{"compound": "orthorhombic W7Ag", "space_group": "Cmmm", "system": "(010) surface, 6.6 Å film", "method": "r2SCAN meta-GGA", "surface energy σ [J/m^2]": 3.1}
{"compound": "weissbergite (TlSbS2)", "space_group": "P-1", "system": "(001) surface, 11.2 Å film", "method": "r2SCAN meta-GGA", "surface energy σ [J/m^2]": 0.2}
{"compound": "trigonal PtAgBi2", "space_group": "P-3m1", "system": "(11-20) surface, 8.9 Å film", "method": "DFT-LDA", "remark": "doubtful: it includes the strain energy of another functional's geometry", "surface energy σ [J/m^2]": 0.9}
{"compound": "tetragonal Cs2Rb2OAt2", "space_group": "I4/mmm", "system": "(100) surface, 14.2 Å film", "method": "r²SCAN+D4", "surface energy σ [J/m^2]": 0.2}
{"compound": "monoclinic Zr2CoGe", "space_group": "P2_1/m", "system": "(001) surface, 20.6 Å film", "method": "DFT (PBEsol)", "surface energy σ [J/m^2]": 1.9}
{"compound": "rhombohedral Ba2NiP", "space_group": "R3m", "system": "(11-20) surface, 4.1 Å film", "method": "r2SCAN meta-GGA", "remark": "doubtful: it includes the strain energy of another functional's geometry", "surface energy σ [J/m^2]": 0.5}
{"compound": "Ga3N2P", "space_group": "P31m", "system": "(10-10) surface, 10.2 Å film", "method": "PET-OMat-S (machine-learned potential)", "surface energy σ [J/m^2]": 0.5}
{"compound": "Ra2AuO3", "space_group": "Immm", "system": "(010) surface, 8.9 Å film", "method": "r2SCAN meta-GGA", "surface energy σ [J/m^2]": 0.4}
{"compound": "tetragonal CeRh2Ge2", "space_group": "I4/mmm", "system": "(100) surface, 8.2 Å film", "method": "DFT (PBEsol)", "surface energy σ [J/m^2]": 1.7}
{"compound": "tetragonal PuPt2Si2", "space_group": "P4/nmm", "system": "(100) surface, 6.3 Å film", "method": "MACE-MPA-0 (machine-learned potential)", "remark": "not the ground state", "surface energy σ [J/m^2]": 1.2}
{"compound": "tetragonal FeCo4Ni4", "space_group": "I4/mmm", "system": "(001) surface, 3.5 Å film", "method": "DFT-LDA", "remark": "doubtful: it includes the strain energy of another functional's geometry", "surface energy σ [J/m^2]": 3.4}
{"compound": "orthorhombic PtPd5Cu6", "space_group": "Cmmm", "system": "(010) surface, 18.9 Å film", "method": "PET-OMat-S (machine-learned potential)", "surface energy σ [J/m^2]": 1.5}
{"compound": "TaNbMo2", "space_group": "P4/mmm", "system": "(110) surface, 9.0 Å film", "method": "r2SCAN meta-GGA", "surface energy σ [J/m^2]": 2.8}
{"compound": "tetragonal HfCo2B2", "space_group": "I4/mmm", "system": "(100) surface, 3.4 Å film", "method": "mBEEF", "remark": "doubtful: it includes the strain energy of another functional's geometry", "surface energy σ [J/m^2]": 3.3}
{"compound": "tetragonal Ti3Nb2Ru5", "space_group": "P4/mmm", "system": "(101) surface, 9.0 Å film", "method": "vdW-DF3-opt2", "remark": "doubtful: it includes the strain energy of another functional's geometry", "surface energy σ [J/m^2]": 3.0}
{"compound": "orthorhombic MgSnO2", "space_group": "Ama2", "system": "(100) surface, 14.5 Å film", "method": "r²SCAN+rVV10", "surface energy σ [J/m^2]": 0.8}
{"compound": "tetragonal Pd2Ni", "space_group": "I4/mmm", "system": "(100) surface, 4.1 Å film", "method": "r2SCAN meta-GGA", "surface energy σ [J/m^2]": 1.9}
{"compound": "Ga5PAs4", "space_group": "Imm2", "system": "(100) surface, 6.0 Å film", "method": "SevenNet-0 (machine-learned potential)", "surface energy σ [J/m^2]": 0.6}
{"compound": "orthorhombic Nb2CuSi2", "space_group": "Immm", "system": "(100) surface, 3.7 Å film", "method": "PET-OMAD-S (machine-learned potential)", "surface energy σ [J/m^2]": 2.5}
{"compound": "orthorhombic YNiGa", "space_group": "Pnma", "system": "(010) surface, 8.5 Å film", "method": "DFT (PBEsol)", "surface energy σ [J/m^2]": 1.5}
{"compound": "trigonal Cd2ZnSe3", "space_group": "P3m1", "system": "(11-20) surface, 10.5 Å film", "method": "r2SCAN meta-GGA", "surface energy σ [J/m^2]": 0.3}
{"compound": "monoclinic Ba2Ir3O8", "space_group": "C2/m", "system": "(110) surface, 11.1 Å film", "method": "SG4", "remark": "doubtful: it includes the strain energy of another functional's geometry", "surface energy σ [J/m^2]": 0.8}
{"compound": "orthorhombic AgCu9", "space_group": "Pmmm", "system": "(110) surface, 4.2 Å film", "method": "DFT (PBEsol)", "surface energy σ [J/m^2]": 1.5}
{"compound": "monoclinic SrAuBiSe3", "space_group": "P2_1/m", "system": "(010) surface, 12.2 Å film", "method": "PET-MAD-S 1.6+D3(BJ) (machine-learned potential)", "surface energy σ [J/m^2]": 0.6}
{"compound": "monoclinic Ba4AgGe", "space_group": "C2/c", "system": "(001) surface, 6.2 Å film", "method": "PET-OMAD-S (machine-learned potential)", "surface energy σ [J/m^2]": 0.1}
{"compound": "hexagonal CaMgCu", "space_group": "P-62m", "system": "(10-10) surface, 6.5 Å film", "method": "r2SCAN meta-GGA", "surface energy σ [J/m^2]": 0.8}
{"compound": "tetragonal CdSn4Te5", "space_group": "I4/m", "system": "(100) surface, 14.8 Å film", "method": "PET-OMAD-S (machine-learned potential)", "surface energy σ [J/m^2]": 0.3}
{"compound": "SnO2", "space_group": "Fd-3m", "system": "(001) surface, 6.7 Å film", "method": "SevenNet-l3i5 (machine-learned potential)", "surface energy σ [J/m^2]": 0.8}
{"compound": "L12 Fe3Ni", "system": "(111) surface, 4.0 Å film", "method": "DFT (PBEsol)", "surface energy σ [J/m^2]": 2.5}
{"compound": "rhombohedral TiCu2Al4", "space_group": "R3m", "system": "(11-20) surface, 5.6 Å film", "method": "r²SCAN+rVV10", "surface energy σ [J/m^2]": 1.5}
{"compound": "LiBaGaP2", "space_group": "C2/m", "system": "(100) surface, 21.6 Å film", "method": "r²SCAN+D3(BJ)-ATM", "remark": "doubtful: it includes the strain energy of another functional's geometry", "surface energy σ [J/m^2]": 1.1}
{"compound": "PdAuAgIn", "space_group": "I-4m2", "system": "(100) surface, 10.4 Å film", "method": "rVV10", "remark": "doubtful: it includes the strain energy of another functional's geometry", "surface energy σ [J/m^2]": 1.0}